Calculated properties

monoclinic Cd4S2SeTe in Cm by PBEsol => computed E_gap 0.38 eV
orthorhombic HfTaW2C4 in Cmmm by PBEsol => Debye characteristic temperature from elastic data 568.0 K
cubic PtAg3 in Pm-3m by HSE06 => cell volume per atom 16.8 Å³/atom
tetragonal Ga3Al4Sb7 in I-4m2 by r2SCAN => effective mass of electrons 0.09 m_e